First-principles data

KFeAgF6 (C2); HSE12; net magnetization 0.44 μB/atom
RhCo3Ni2Al6(001) surface (C2/m), 18.3 Å slab; HSE; net magnetization 0.31 μB/atom
CaMnIrGe2 (I-4m2); v2-sregTM; net magnetization 0.54 μB/atom
Ca2Cr3O8(110) surface (C2/m), 15.3 Å slab; GGA-PBEsol; net magnetization 0.46 μB/atom
Cs2TlMnCl6(110) surface (Fm-3m), 11.2 Å slab; r²SCAN; net magnetization 0.40 μB/atom
Gd3GaO (Pm-3m); r²SCAN-L; net magnetization 4.27 μB/atom
Pb2RuBiO6, (001) surface slab, approximately 8 Å thick, indexed in the unit cell of the ordered structure; DFT-LDA (remark: not the ground state); net magnetization 0.25 μB/atom
CrAlSe3 (Cmc21); MS-B86bl; net magnetization 0.60 μB/atom